Calculated properties

- cubic SrTiO₃ (#221), bromine substituting for oxygen: hybrid DFT (HSE06) (remark: a further charge may be stable; this method missed its lab check) highest stable charge 1 e, lowest stable charge 0.00 e